Simulation summary

* KBiMgCl6 [P-31c]: r²SCAN+rVV10 compression modulus 20 GPa
* Cu3Se2S [Imm2]: r²SCAN+rVV10 compression modulus 86 GPa